Simulation summary

Task: estimate the DFT-r2SCAN result for orthorhombic Na₃TiF₈ (Cmcm).
Answer: mean Bader basin volume V_Bader of Na 8.6 Å³, mean Bader basin volume V_Bader of Ti 6.4 Å³ and mean Bader basin volume V_Bader of F 15.9 Å³

Q: What does DFT-r2SCAN give for orthorhombic Sr₃Pd₃Al₈ (Immm)?
A: The mean Bader basin volume V_Bader of Sr is 19.4 Å³, the mean Bader basin volume V_Bader of Pd is 31.1 Å³ and the mean Bader basin volume V_Bader of Al is 18.6 Å³.

Q: What does r2SCAN+rVV10 give for monoclinic K₂Na₂Sn₃S₈ (C2/c)?
A: The mean Bader basin volume V_Bader of K is 20.8 Å³, the mean Bader basin volume V_Bader of Na is 10.0 Å³, the mean Bader basin volume V_Bader of Sn is 17.0 Å³ and the mean Bader basin volume V_Bader of S is 33.5 Å³.

Q: What does DFT-r2SCAN give for hexagonal Hf₃Zr₇Ga₃Sb₃ (P6̄2m)?
A: The mean Bader basin volume V_Bader of Hf is 20.0 Å³, the mean Bader basin volume V_Bader of Zr is 17.0 Å³, the mean Bader basin volume V_Bader of Ga is 24.0 Å³ and the mean Bader basin volume V_Bader of Sb is 28.9 Å³.

Q: What does r2SCAN+U give for trigonal Ba₃NiRuIrO₉ (P3̄m1)?
A: The mean Bader basin volume V_Bader of Ba is 21.7 Å³, the mean Bader basin volume V_Bader of Ni is 8.5 Å³, the mean Bader basin volume V_Bader of Ru is 9.7 Å³, the mean Bader basin volume V_Bader of Ir is 11.0 Å³ and the mean Bader basin volume V_Bader of O is 12.2 Å³.

Task: estimate the DFT-r2SCAN result for monoclinic Rh₂BiSb (P2₁/c).
Answer: mean Bader basin volume V_Bader of Rh 18.4 Å³, mean Bader basin volume V_Bader of Bi 23.0 Å³ and mean Bader basin volume V_Bader of Sb 20.4 Å³

Q: What does r2SCAN+rVV10 give for tetragonal MnInAlTe₄ (I4̄)?
A: The mean Bader basin volume V_Bader of Mn is 17.4 Å³, the mean Bader basin volume V_Bader of In is 24.2 Å³, the mean Bader basin volume V_Bader of Al is 8.6 Å³ and the mean Bader basin volume V_Bader of Te is 45.5 Å³.

Task: estimate the DFT-r2SCAN result for tetragonal Ca₄MgGa₃ (P4/mmm).
Answer: mean Bader basin volume V_Bader of Ca 15.5 Å³, mean Bader basin volume V_Bader of Mg 27.4 Å³ and mean Bader basin volume V_Bader of Ga 38.2 Å³

Task: estimate the r2SCAN+rVV10 result for orthorhombic NbAt₂Cl₂ (Immm).
Answer: mean Bader basin volume V_Bader of Nb 14.5 Å³, mean Bader basin volume V_Bader of At 41.6 Å³ and mean Bader basin volume V_Bader of Cl 29.2 Å³

Task: estimate the DFT-r2SCAN result for LaAg8Se6 (R-3).
Answer: mean Bader basin volume V_Bader of Ag 19.7 Å³, mean Bader basin volume V_Bader of La 21.8 Å³ and mean Bader basin volume V_Bader of Se 30.7 Å³

Q: What does DFT-r2SCAN give for monoclinic RbAcPdO₃ (C2/m)?
A: The mean Bader basin volume V_Bader of Rb is 24.9 Å³, the mean Bader basin volume V_Bader of Pd is 17.8 Å³, the mean Bader basin volume V_Bader of Ac is 21.4 Å³ and the mean Bader basin volume V_Bader of O is 14.2 Å³.

Task: estimate the r2SCAN+U result for trigonal K₃WCl₂F₆ (P3̄m1).
Answer: mean Bader basin volume V_Bader of K 21.3 Å³, mean Bader basin volume V_Bader of W 9.5 Å³, mean Bader basin volume V_Bader of Cl 36.3 Å³ and mean Bader basin volume V_Bader of F 15.7 Å³